First-principles data

Compound, Space group, Theory, E_g (PBE0) [eV]
Li2SrHfO4, I-42m, PBE0, 6.66